compound; system; theory; remark; result
an O vacancy with added Cl near the interface of amorphous La2O3 on amorphous SiO2; 1.8 Å into the amorphous La2O3 from interface 1; HISS; "one site in one model; includes a wider rearrangement of the stack; not checked against measurements"; energy required to remove the Cl atom to a free atom, with the Fermi level at the CBM of amorphous La2O3 5.65 eV
O vacancy plus Cl close to the interface between amorphous HfO2 and a WS2 monolayer; d_int = 1.1 Å (in a-HfO2, from interface #1); r2SCAN+rVV10; "one site in one model; not checked against measurements"; energy gain on capture of a free Cl atom (positive if bound) without change of the charge state +1 4.98 eV